Calculated properties

1. amorphous oxide of In and Zn in the atomic ratio 1:3, O atom (bonded to 1 In and 3 Zn at 1.91 to 2.32 Å), pristine, quenched model 7: LAK on r2SCAN geometries (remark: such values missed their lab check; a learned potential made the glass) ¹⁷O quadrupole coupling constant (C_Q) -3.46 MHz
2. zircon-type hafnium silicate, Zn incorporated on the Hf sublattice, spin state with total moment 1 μB for defect charge -1 and 0 μB for defect charge -2: hybrid DFT (HSE06) (remark: one charge is never the lowest (negative U); such values missed their lab check) E(q = -1, R_eq of q = -2) − E(q = -1, R_eq of q = -1) 0.81 eV, dimensionless Huang–Rhys coupling constant S for the defect relaxing in charge state -1 from its charge -2 geometry 21, effective vibrational quantum ħΩ at charge -1 along the generalized coordinate Q between charge states -1 and -2 28 meV, E(q = -2, R_eq of q = -1) − E(q = -2, R_eq of q = -2) 1.32 eV, dimensionless Huang–Rhys coupling constant S for the defect relaxing in charge state -2 from its charge -1 geometry 34, effective vibrational quantum ħΩ at charge -2 along the generalized coordinate Q between charge states -1 and -2 33 meV
3. dissociation of adsorbed Al(CH3)2Cl into adsorbed Al(CH3)2 and Cl on the Br-covered, Al-terminated Al3Ta(110) surface (7.2 Br nm⁻²), periodic surface cell of 1.4 square nanometres: harmonic transition-state theory on RPBE//rev-vdW-DF2 (remark: the layer has a lower arrangement that the search missed; the surface itself rearranges; counts from the reactant's rearranged layer; may include a further rebuilding of the surface; any barrier to entering the layer is left out; may be too fast, as any rise to the separated fragments isn't counted) log10 γ (reaction probability per gas-phase collision with the surface, no blocking by the layer, 300 °C) -13.3
4. pristine Rh(111), band of the in-plane vibration of H bonded to three Rh (the higher in wavenumber of 2 such; one mode per cell) at the reacting site before the step NMe2* + H* → HNMe2 (earlier: HNMe2 dissociates at a bond to H), slab model with a cell area of 1.0 nm²: DFT-PBEsol (remark: not checked against measurements) surface-normal component of the infrared intensity per cell 0.1 km/mol
5. a bilayer of BiTeCl (Te-Bi-Cl from the bottom) midway between AbC AcB and AbC BaC stacking, sites lettered from the bottom, anions in capitals: HSE06-D3(BJ) on r2SCAN+rVV10 geometries (remark: not checked against measurements; sensitive to the layer spacing, which this method didn't relax) relative stacking energy (AbC AcB set to zero) 27.38 meV per unit cell
6. InGaZnO4 in the amorphous phase, In atom (bonded to 5 O; 3.90 Å from the defect) at an O vacancy holding two H (charge 0; as one H on metal and a hydroxyl; the missing O was bonded to 3 In; nearest metals In at 2.0 Å, In at 2.2 Å, In at 2.3 Å, Zn at 3.0 Å and In at 3.2 Å): HSE06 on r2SCAN geometries (remark: such values missed their lab check, which had only other elements; a learned potential made the glass; includes a lasting rearrangement of the glass; the sign means little, as η is near 1) QCC C_Q for In-115 286 MHz
7. the reaction SiCl2* → SiCl* + Cl* on Si-terminated Mo3Si(110) precovered with 8.9 C per nm², 1.35 nm² cell: optB88-vdW//rev-vdW-DF2 (remark: the same calculation in rev-vdW-DF2 missed its lab check on clean surfaces' barriers; the saddle has no imaginary mode on a rigid slab; the surface itself rearranges; may include a further rebuilding of the surface; any barrier to entering the layer is left out) transition-state energy relative to the gas-phase reactant -1.58 eV
8. RuTi (No. 221), vacancy-mediated Sc diffusion, Sc_Ru + V_Ru start, lowest-energy pair with Sc on the Ti site, rich limits from the elemental phases or spontaneous vacancy formation, competing phases ignored: PBEsol on r2SCAN geometries (remark: the same calculation in r2SCAN missed its lab check; a structure wasn't relaxed in its final electronic state; may not be converged with the cell's size; an upper bound; diffusion in real samples may be far faster) Ru-rich activation energy for diffusion via equilibrium vacancies 6.58 eV, Ti-rich activation energy for diffusion via equilibrium vacancies 5.07 eV
9. 4H-silicon carbide, Cd incorporated on the Si sublattice, 4H polytype, charge 0, spin 1, on the hexagonal site of Si, about Cs symmetry, nucleus: Si with 4 C at 1.86 to 1.89 Å, 1.86 Å from the atom with the most spin: hybrid DFT (HSE06) spin-up minus spin-down electron count in the atom's Voronoi cell 0.009 electrons, spin-up minus spin-down s occupation in the atom's PAW sphere -0.002 electrons, p-projected spin magnetization within the atom's PAW sphere -0.003 electrons, d contribution to the site's PAW-sphere spin magnetisation 0.009 electrons
10. osmium (No. 194), Ta at a substitutional site: RPBE on r2SCAN geometries (remark: not checked against measurements) heat of solution of Ta from bulk tantalum -0.69 eV
11. OH adlayer on the Al-terminated Ni2Al3(10-11) surface, periodic surface cell of 1.21 square nanometres: RPBE//rev-vdW-DF2 (remark: not checked against measurements; the surface itself rearranges; at best metastable in rev-vdW-DF2) mean formation energy per adsorbate at 14.1 per nm², against H2O(g) and H2(g) -1.06 eV, mean formation energy per adsorbate at 14.9 per nm², against H2O(g) and H2(g) -1.01 eV, mean formation energy per adsorbate at 16.5 per nm², against H2O(g) and H2(g) -0.89 eV, mean formation energy per adsorbate at 17.4 per nm², against H2O(g) and H2(g) -0.81 eV
12. monoclinic hafnium oxide, Zr–F complex (Zr_Hf–F_O), charge 0, spin 1/2, on the O site with 3 Hf at a mean 2.08 Å, about C1 symmetry, nucleus: Hf with 7 O at 2.05 to 2.25 Å, 3.36 Å from the atom with the most spin: PBEsol on HSE06 geometries spin-up minus spin-down electron count in the atom's Voronoi cell 0.033 electrons
13. a single Au adatom at a close-packed step of Ag(100): transition-state theory on r2SCAN+rVV10 (remark: this method missed its lab check on barriers) hopping rate per path along the step edge, at its foot, at 25 °C 1e+06 s⁻¹, hopping rate per path along the step edge, at its foot, at 100 °C 1.9e+07 s⁻¹, hopping rate per path along the step edge, at its foot, at 250 °C 5.4e+08 s⁻¹, hopping rate per path along the step edge, at its foot, at 400 °C 3.4e+09 s⁻¹
14. Ru2Al3 (No. 139), vacancy-mediated Sb diffusion, Sb_Ru + V_Ru start, lowest-energy pair with Sb on the Al site, rich limits from the elemental phases or spontaneous vacancy formation, competing phases ignored: optB86b-vdW on r2SCAN geometries (remark: the same calculation in r2SCAN missed its lab check; an upper bound; diffusion in real samples may be far faster) Ru-rich activation energy for diffusion via equilibrium vacancies 5.23 eV, Al-rich activation energy for diffusion via equilibrium vacancies 3.56 eV
15. bilayer of GaSe-type GaInS2 (S-Ga-In-S from the bottom) on SnSe2 in AbC BccB stacking, stacking written from the bottom layer up, anion sites capitalized, lattice mismatch fully accommodated by strain: DFT (LDA) (remark: not checked against measurements) VBM energy with the top-side vacuum level set to zero -6.232 eV, E_C − E_vac,top -5.652 eV
16. reaction NH3* + Cl* → NH2* + HCl* on Al/Cu-terminated θ-CuAl2(101): r2SCAN+rVV10//rev-vdW-DF2 (remark: not checked against measurements) ΔE_rxn (species adsorbed separately) 1.36 eV
17. bare germanium (100) with p(2×2) dimer buckling, one impact of a neutral 50 eV Ar atom, incident along the surface normal, on a trajectory passing 0.78 Å from the Ge atom 3.0 Å below the top and 1.28 Å from the Ge atom 4.4 Å below the top, substrate at 0 K, at the moment of maximum force on the projectile: DFT (r2SCAN) (remark: not checked against measurements; one trajectory, not a mean) potential energy U, with U = 0 for the slab at rest and the projectile infinitely far away 24.03 eV
18. bare anatase TiO2(001), etch step CHF3(g) → CF2 (near the surface, with no covalent bond to it) + F (on 1 Ti) + H (on 1 O), with the surface's Ti-O parted (CHF3 breaking its C-F bond), in-plane supercell area: 1.28 nm2: HSE06-D3(BJ)//r2SCAN+rVV10 (remark: not checked against measurements; the surface is metastable, as it has a lower form) E_ads before reaction (negative = bound) -0.56 eV, reaction energy relative to the separated reactants -0.06 eV
19. RuCp2 adsorbed on hydroxylated MgO(111), with 13.1 bridging OH per nm², molecular adsorption, coverage 1.09 nm⁻²: r2SCAN+rVV10 (remark: not checked against measurements) adsorption energy (negative if bound) -0.63 eV
20. zb-AlN:Sr,Si with Sr on 4.17% and Si on 4.17% of cation sites, zero stress, one Al44Sr2Si2N48 special quasirandom structure (SQS): DFT (LDA) (remark: not checked against measurements) a-axis length 4.378 Å
21. amorphous oxide of Ga and Zn in the atomic ratio 2:1, Ga atom (bonded to 4 O; 3.39 Å from the defect) at an O vacancy holding two H (charge +2; as one H on metal and a hydroxyl; the missing O was bonded to 2 Ga and 1 Zn; nearest metals Ga at 1.8 Å, Ga at 1.9 Å, Zn at 3.2 Å, Ga at 3.4 Å and Ga at 3.5 Å): HSE06 on r2SCAN geometries (remark: such values missed their lab check; a learned potential made the glass) gallium-71 quadrupolar coupling C_Q 30.1 MHz
22. gas-phase ligand-exchange reaction PtH2F4 + BH3 → PtH3F3 + BH2F: ωB97X-D3(BJ) new B–F bond length in the second product 1.32 Å, Mayer bond order of the second product's new boron–fluorine bond 1.21, charge on the boron centre in the second product by Hirshfeld partitioning 0.26 e
23. the reaction Ir(CH2CHCH2)3* → Ir(CH2CHCH2)2(CH2CCH2)* + H* on Ir(111) precovered with 3.7 NH per nm², 1.61 nm² cell: optB88-vdW//rev-vdW-DF2 (remark: the same calculation in rev-vdW-DF2 missed its lab check on clean surfaces' barriers; the layer rearranges into a lower form than its reference; counts from the reactant's rearranged layer; the top may be too high, as its layer is in a higher form than the reactant's; the search may have missed a lower arrangement of the layer; the barrier may be too low, as DFT didn't follow the whole path) activation barrier relative to the adsorbed reactant 0.35 eV
24. zircon-type ZrSiO4, N–F complex (N_O–F_O), charge +1, spin 1/2, about Cs symmetry, nucleus: Zr with 6 O at 2.05 to 2.25 Å, 1 N at 2.30 Å and 1 F at 2.34 Å, 2.3 Å from the atom with the most spin: hybrid DFT (HSE06) (remark: the isotropic part lacks core polarization) ⁹¹Zr anisotropic hyperfine coupling constant b (A∥ = a + 2b) 0.57 MHz
25. unmodified α-Al2O3(0001) surface, ligand transfer O* + TiF4 → O-TiF3* + F*, which hands F to a top Al atom (originally bonded to 3 O), in-plane supercell area: 1.37 nm2: transition-state theory on ωB97M-V//r2SCAN+rVV10 (remark: not checked against measurements; a higher saddle may lie on the way) lg(k/s⁻¹) at 150 °C, reactant already adsorbed 11.5, lg(k/s⁻¹) at 250 °C, reactant already adsorbed 11.8, lg(k/s⁻¹) at 350 °C, reactant already adsorbed 12.0
26. substitutional C on the Si site near the SiO2/4H-SiC(11-20) interface, mixed C/O coordination (1 C, 3 O), 2.0 Å inside a-SiO2 from interface 2: hybrid DFT (HSE06) (remark: one site in one model; one charge is only metastable; not converged with the cell's size; this method missed its lab check; includes rebonding) configuration-coordinate difference ΔQ between the 0 and -2 charge states 10.2 amu^½ Å
27. gas-phase dissociative ionization e⁻ + BMe2(OSiMe3) → BMe(OSiMe3) + CH3⁺ + 2 e⁻: CCSD(T)//ωB97X-D3(BJ) (remark: not checked against measurements) thermochemical threshold at 0 K 14.11 eV
28. the gas-phase ligand exchange Ti(CH3)Cl3 + BCl3 → TiCl4 + BCl2CH3: transition-state theory with Eckart tunneling on PW6B95-D3(BJ)//ωB97X-D3(BJ) (remark: not checked against measurements) log10 of the high-pressure-limit rate constant (cm³ molecule⁻¹ s⁻¹) at 100 °C -24.9, log10 of the high-pressure-limit rate constant (cm³ molecule⁻¹ s⁻¹) at 200 °C -22.9, log10 of the high-pressure-limit rate constant (cm³ molecule⁻¹ s⁻¹) at 300 °C -21.6, log10 of the high-pressure-limit rate constant (cm³ molecule⁻¹ s⁻¹) at 400 °C -20.6
29. bixbyite indium oxide (No. 206), vacancy–Mo complex (V_In–Mo_In), lowest-energy structure taken separately for each charge: hybrid DFT (HSE06) (remark: not checked against measurements) lowest principal elastic dipole moment at charge 0 (positive sign: defect expands the lattice) -2.6 eV, P_2 (q = 0), elastic dipole tensor eigenvalue with P_1 ≤ P_2 ≤ P_3 (positive for expansion) 1.0 eV, largest principal value of the elastic dipole tensor in charge state 0 (positive for lattice expansion) 2.1 eV
30. amorphous oxide of In and Ga in the atomic ratio 2:1, O atom (bonded to 2 In and 1 Ga at 1.90 to 2.18 Å), pristine, quenched model 3: r2SCAN with semicore states (remark: such values missed their lab check; a learned potential made the glass) ¹⁷O quadrupole coupling constant (C_Q) 3.58 MHz
31. cubic gallium arsenide, vacancy–C complex (V_As–C_As), charge state +2, Cs symmetry: HSE06 at r2SCAN's lattice mean C–Ga distance over 3 neighbors of the defect C atom in a 64-site cell with one k-point 2.020 Å
32. P63mc AlN containing 1.3×10²¹ cm⁻³ of B_Al substitutional defects (2.78% of Al sites), neutral dopants in a periodic supercell, undoped r2SCAN lattice parameters: DFT (r2SCAN) (remark: not checked against measurements) direction-averaged linear strain of the lattice at zero stress -0.432 %, stress-free strain along c -0.443 %, strain normal to the c axis if the cell were allowed to relax -0.426 %, doping-induced linear strain coefficient β (ε = βN) -3.23 Å³, calculated band gap change due to dopant-induced lattice strain alone 0.118 eV